Al$_6$MnSi$_2$ (P-62m); optB86b-vdW; D(E) averaged from about 0.2 eV below to about 0.2 eV above E$_F$: 0.326 states/eV per atom
cubic chromium nitride, (0 0 1) surface, 18.2 Å film; HSE03 (remark: not the ground state); magnetic moment per atom: 1.49 μB/atom
Bi$_2$Ca$_2$Cd (Cmc2$_1$), (1 0 0) surface, 4.7 Å film; PBEsol; calculated band-gap energy: 0.60 eV
ilmenite zinc metastannate; PBEsol; E$_f$: -1.58 eV atom⁻¹
wurtzite gallium arsenide (P6$_3$mc), Ru on the Ga site (RuGa), 1 in 24; HSE06; calculated maximum gap around the Fermi energy: 0.864 eV; calculated energy gap between occupied and unoccupied states: 0.000 eV [observed: undoped GaAs (zincblende, F-43m): band gap = 1.43 eV]
AuMgZn$_2$ (I-4m2); LDA; D(E) averaged from about 0.2 eV below to about 0.2 eV above E$_F$: 0.249 states/eV per atom; mean Fermi speed: 10.87 10⁵ m/s
LaCN2F (P21/m), (110) surface, 12.6 Å film; r²SCAN; electron affinity (EA): 2.22 eV
Ni3AlZn2Ga (C2/m); r²SCAN; mean Zn–neighbor distance (6 nearest neighbors): 2.456 Å; mean Al–neighbor distance (6 nearest neighbors): 2.453 Å
CuMg$_4$O$_5$ (I4/mmm); r²SCAN; unit-cell edge length a: 2.984 Å; cell parameter along the c axis: 20.88 Å; density: 4.301 g/cm^3; nearest-neighbor distance averaged over all atoms: 2.078 Å; shortest interatomic contact: 2.050 Å
C$_2$Hf$_3$N$_4$Ti$_3$ (P3m1); HSE12s; D(E) averaged from about 0.4 eV below to about 0.4 eV above E$_F$: 0.256 states/eV per atom
Pd$_5$Sc$_4$Y (P4/mmm); HISS; calculated band-gap energy: 0.00 eV
ScZr2P (Cmcm); PET-MAD-S 1.6 (machine-learned potential); volume per atom: 20.1 A^3/atom
Hf2NbPd9 (P4/mmm), neutral Hf vacancy, 24-atom cell; r²SCAN; average nearest-neighbor outward relaxation at the defect site: -0.005 Å; displacement d$_{max}$ of the most displaced host atom: 0.175 Å
Ni$_2$P$_2$O$_7$ (nickel pyrophosphate) (C2/m), (1 1 0) surface, 14.9 Å film; MACE-MPA-0 (machine-learned potential) (remark: not the ground state); specific surface energy: 0.51 J/m^2
HfTi5Nb2N8 (I4/mmm), neutral Nb vacancy, 32-atom cell; r²SCAN; D(E) averaged from about 0.4 eV below to about 0.4 eV above E$_F$: 0.402 states/eV per atom
BaMgAu (P-62m); r²SCAN; unit-cell edge length a: 8.321 Å; cell parameter along the c axis: 4.441 Å; density: 6.708 g/cm^3; nearest-neighbor distance averaged over all atoms: 3.132 Å; shortest interatomic contact: 2.873 Å